DFT results

compound  space group  system  method  calculated min. direct gap [eV]
BaAgF5  P-1  (100) surface, 8.3 Å film  HISS  3.689
Cs2PdBi2  Cmcm  -  HSE12  1.462